Simulation summary

When marcasite-type CoSe$_2$ (0 1 0) (14.3 Å film) is calculated with DFT (PBEsol), the work function is 5.09 eV.
When the V$_\text{Ga}^{0}$ defect (site 2 of 3) in Zr$_4$PtGa$_3$ in Pmm2, #25 (32-atom cell) is calculated with DFT (PBEsol), the mean outward shift of the defect site's first shell of neighbours is -0.034 Å and the largest shift of a host atom is 0.064 Å.
When Bi substituting for Sb in Ni3Sb in Pm-3n (1 in 8) is calculated with r²SCAN-L (remark: doubtful: it includes the strain energy of another functional's geometry), the substitution energy is 1.06 eV.
When the Co$_\text{Mo}^{0}$ defect (site 2 of 2) in Mo$_2$Rh$_3$Co$_3$ in P$\bar{6}$m2, #187 (24-atom cell) is calculated with r2SCAN meta-GGA, the mean outward shift of the defect site's first shell of neighbours is -0.016 Å and the largest shift of a host atom is 0.032 Å.
When W4Mo3C7 in P-6m2 is calculated with PET-MAD-S 1.6 (machine-learned potential), the shear modulus (Hill average) is 200.9 GPa, the Young's modulus (Hill average) is 495.2 GPa, the elastic constant C11 is 556.1 GPa, the elastic constant C12 is 161.3 GPa, the elastic constant C13 is 162.6 GPa and the elastic constant C33 is 709.5 GPa.
We ran r2SCAN meta-GGA on the Sc$_\text{Ag}^{0}$ defect in ScAgTe$_2$ in R3m, #160 (28-atom cell) and found that its mean outward shift of the defect site's first shell of neighbours is 0.009 Å and its largest shift of a host atom is 0.135 Å.
We ran DFT (PBEsol) on TaWCr$_2$ in Fm$\bar{3}$m, #225 (remark: without LO-TO splitting) and found that its top optical phonon is 290 cm⁻¹.
We ran HSE06 hybrid DFT on Ca$_3$InO (11$\bar{2}$0) in P6$_3$/mmc, #194 (10.2 Å film) and found that its density of states within about 0.2 eV of the Fermi level is 0.483 states/eV per atom.
We ran rVV10 on a free-standing 2D crystal of V$_2$MoTe$_6$ in C2/m, #12 (1 layer) and found that its cleavage energy is 0.47 J/m².
We ran HSE06 hybrid DFT on the Pb$_\text{Nb}$ defect in C15 NbCr$_2$ in Fd$\bar{3}$m, #227 (1 in 8) and found that its density of states within about 0.4 eV of the Fermi level is 0.566 states/eV per atom.
We ran DFT (PBEsol) on Fe$_3$AlGe (10$\bar{1}$1) in R$\bar{3}$m, #166 (16.8 Å film) and found that its work function is 4.49 eV.
We ran TASK on Bi$_2$SnO$_5$ in Cmc2$_1$, #36 and found that its calculated band gap is 2.95 eV.
Experimentally, Ag2S (P21/c) has an electron affinity of 3.66 eV. We ran r2SCAN meta-GGA on Ag$_2$S (0 0 1) in P2$_1$2$_1$2$_1$, #19 (10.6 Å film) and found that its electron affinity is 5.13 eV.
We ran DFT (PBEsol) on Al substituting for Ir in Nb3Ir in Pm-3n (1 in 8) and found that its density of states within about 0.4 eV of the Fermi level is 0.784 states/eV per atom.
When SnAg2InBi in P3m1 is calculated with r²SCAN+D3(BJ)-ATM, the energy of formation is 0.07 eV per atom.
When the (001) surface of TiNiP in Pnma (3.4 Å film) is calculated with DFT (PBEsol), the surface energy is 2.44 J/m².